First-principles data

| Crystal | Symmetry | System | Functional | Result | measured |
|---|---|---|---|---|---|
| Mg2CoO4 | Cmmm | - | r²SCAN+U | calculated minimum direct band gap 2.19 eV | - |
| Co3Ni4B3 | P63mc | - | DFT (r2SCAN) | crystal density 8.20 g/cm³; formation energy ΔEcp relative to the most competing phases 40 meV per atom; cohesion energy 5.33 eV atom⁻¹; N(EF) 0.47 per eV per atom | - |
| CuMgCoO3 | P21/m, #11 | - | r²SCAN+U | heat of formation -1.67 eV atom⁻¹ | - |
| YSc5N6 | C2/m, #12 | - | hybrid DFT (HSE06) | calculated energy gap 0.95 eV | - |
| Ba3CaGeN4 | P212121, #19 | - | DFT (r2SCAN) | net spin moment 0.00 μB/atom | - |
| Bi2SiO5 | Cmc21 | (310) surface | DFT (r2SCAN) | surface formation energy 0.68 J/m² | - |
| Mn3Al2B3 | Cmcm, #63 | - | DFT (r2SCAN) | heat of formation -0.36 eV atom⁻¹ | - |
| Y2CoSe2F4 | Cm, #8 | - | r²SCAN+rVV10 | crystal density 5.53 g/cm³; cohesion energy 5.63 eV atom⁻¹; N(EF) 0.091 per eV per atom | - |
| Ir2VO7 | Immm, #71 | - | r²SCAN+rVV10 | heat of formation -1.34 eV atom⁻¹ | - |
| NaSrP | P-62m | - | the relaxation of a second structure type (r²SCAN) | calculated Kohn–Sham gap change on transformation to the half-Heusler phase 0.28 eV; volume change on transformation to the half-Heusler structure 14.6 % | - |
| alpha-As2Te3 | C2/m, #12 | - | G0W0 with spin-orbit coupling | calculated energy gap 0.61 eV | band gap 1.0 eV (298 K) |
| Al3O4(OH) | C2, #5 | - | hybrid DFT (HSE06) | calculated energy gap 8.01 eV | - |
| cubic Na3PSe4 | I-43m, #217 | - | hybrid DFT (HSE06) | calculated energy gap 2.08 eV | - |
| AgPdNbO4 | P21/m, #11 | - | DFT (r2SCAN) | heat of formation -1.56 eV atom⁻¹ | - |
| SrGdMnGeO6 | P21, #4 | - | r²SCAN+U | bulk modulus B0 161 GPa | - |
| PdSi6 | P21/m | - | DFT (r2SCAN) | heat of formation -0.07 eV atom⁻¹ | - |
| Co2N | P-4m2, #115 | - | DFT (r2SCAN) | shear elastic modulus 83 GPa; modulus of elasticity 218 GPa | - |
| Au2SnO4 | I-4m2 | - | r²SCAN+rVV10 | volume 16.6 Å³/atom | - |
| Mn2MoN3 | Cm, #8 | - | DFT (r2SCAN) | volume 12.2 Å³/atom | - |
| HfMnZn2 | R3m, #160 | - | DFT (r2SCAN) | crystal density 9.59 g/cm³; formation energy ΔEcp relative to the most competing phases 3 meV per atom; cohesion energy 3.36 eV atom⁻¹; N(EF) 0.40 per eV per atom | - |
| PbTiO2 | P2/c, #13 | - | r²SCAN+U+rVV10 | heat of formation -2.43 eV atom⁻¹ | - |
| BiGa2O5 | Pnnm, #58 | - | r²SCAN+rVV10 | crystal density 7.77 g/cm³; formation energy ΔEcp relative to the most competing phases 53 meV per atom; cohesion energy 4.59 eV atom⁻¹ | - |
| Ga2TaO5 | P21/c, #14 | - | DFT (r2SCAN) | volume 11.9 Å³/atom | - |
| Fe11CoB24 | Cmc21, #36 | - | DFT (r2SCAN) | crystal density 6.07 g/cm³; formation energy ΔEcp relative to the most competing phases 52 meV per atom; cohesion energy 5.81 eV atom⁻¹; N(EF) 0.18 per eV per atom | - |
| TiW7 | P4/mmm | (312) surface | DFT (r2SCAN) | E_vac − EF 4.18 eV | - |
| BaPd2Al2 | I4/mmm, #139 | - | DFT (r2SCAN) | volume 22.0 Å³/atom | - |
| CoInIrS4 | P21/m | - | r²SCAN+rVV10 | heat of formation -0.56 eV atom⁻¹ | - |
| Hf2NbO6 | P21/c, #14 | non-spin-polarized | DFT (r2SCAN) | heat of formation -3.42 eV atom⁻¹ | - |
| InRuO4 | R-3m, #166 | - | DFT (r2SCAN) | heat of formation -1.17 eV atom⁻¹ | - |
| NbTeF2 | P21/m, #11 | - | r²SCAN+rVV10 | crystal density 6.10 g/cm³; N(EF) 0.22 per eV per atom | - |
| HfFeB2 | Pnma, #62 | - | DFT (r2SCAN) | heat of formation -0.64 eV atom⁻¹ | - |
| Cs2LiNbSe4 | C2, #5 | - | HSEsol | heat of formation -1.26 eV atom⁻¹ | - |